First-principles data

CdZn2STeSe (I212121) by DFT-PBEsol -> E$_{mix}$ (ref. CdZn$_{2}$STe$_{2}$ and CdZn$_{2}$SSe$_{2}$, both C222) 8.935 meV atom⁻¹